## WPt₄ (I4/m, tetragonal)
OFR2 results
electronic DOS in a window of about ±0.2 eV centered on the Fermi energy: 0.854 states/eV per atom

## Ir₃Sn₄ (R3̄m, rhombohedral)
optPBE-vdW results
electronic DOS in a window of about ±0.2 eV centered on the Fermi energy: 0.447 states/eV per atom

## Y2Pb (P4/nmm), on the lattice of Y2Sb
HSE06 results
electronic DOS in a window of about ±0.2 eV centered on the Fermi energy: 0.344 states/eV per atom
Voigt–Reuss–Hill shear modulus: 42.02 GPa
polycrystalline Young's modulus (Hill): 105.4 GPa
second-order elastic constant C11: 103.9 GPa
second-order elastic constant C12: 59.24 GPa
second-order elastic constant C13: 39.73 GPa

## SnHfMoS₆ (P3m1, trigonal)
HISS results
electronic DOS in a window of about ±0.2 eV centered on the Fermi energy: 0.150 states/eV per atom

## Pt₇In₃ (C2/m, monoclinic), +1.6% [010] uniaxial strain
r²SCAN results
electronic DOS in a window of about ±0.2 eV centered on the Fermi energy: 0.522 states/eV per atom
strain energy Es: 1.577 meV atom⁻¹
uniaxial stress (+ tensile, − compressive): 1.948 GPa

## ZrPt₂ (Immm, orthorhombic)
HSE06 results
electronic DOS in a window of about ±0.2 eV centered on the Fermi energy: 0.408 states/eV per atom
average electron speed at the Fermi level: 4.874 10⁵ m/s

## Co₂C (P3̄1m, trigonal), constrained to the Co₂N lattice
PBEsol results
electronic DOS in a window of about ±0.2 eV centered on the Fermi energy: 1.114 states/eV per atom

## Ni₃AuCu₂In₂ (Amm2, orthorhombic)
r²SCAN results
electronic DOS in a window of about ±0.2 eV centered on the Fermi energy: 0.488 states/eV per atom

## VPt₂Se₅Te (P3m1, trigonal)
LDA results
electronic DOS in a window of about ±0.2 eV centered on the Fermi energy: 0.405 states/eV per atom
spin polarization ratio near the Fermi energy: 68.20 %
maximum spin magnetic moment on a single atom: 1.321 μB

## ordered Sn₀.₇₅Ge₀.₂₅ (I4̄2d, tetragonal), constrained to the Sn₃Pb lattice
rVV10 results
electronic DOS in a window of about ±0.2 eV centered on the Fermi energy: 0.604 states/eV per atom

## Mn₆NiBi₂ (P6̄2m, hexagonal), (101̄0) biaxial strain, ε = -2%
r²SCAN results
electronic DOS in a window of about ±0.2 eV centered on the Fermi energy: 0.266 states/eV per atom
maximum spin magnetic moment on a single atom: 4.128 μB
strain energy Es: 3.858 meV atom⁻¹
average in-plane normal stress (+ tensile, − compressive): -1.588 GPa

## Sc₂TaC₂ (C2/c, monoclinic), under biaxial strain of -3% in the (001) plane, other dimensions fixed
r²SCAN-L results
electronic DOS in a window of about ±0.2 eV centered on the Fermi energy: 0.348 states/eV per atom

## MnCo₃Pt₂Ni₂ (P4̄m2, tetragonal), under 12 GPa pressure
r²SCAN results
electronic DOS in a window of about ±0.2 eV centered on the Fermi energy: 0.544 states/eV per atom
spin polarization ratio near the Fermi energy: -49.79 %
maximum spin magnetic moment on a single atom: 3.662 μB

## B20 CrSi, -4.5% [110] uniaxial strain
LAK results
electronic DOS in a window of about ±0.2 eV centered on the Fermi energy: 0.926 states/eV per atom

## HgBeP (P6₃/mmc, hexagonal), constrained to the NaBeP lattice
optPBE-vdW results
electronic DOS in a window of about ±0.2 eV centered on the Fermi energy: 0.299 states/eV per atom

## Hf4InGa (Cmmm), +2.4% uniaxial strain along [010]
rSCAN results
electronic DOS in a window of about ±0.2 eV centered on the Fermi energy: 0.357 states/eV per atom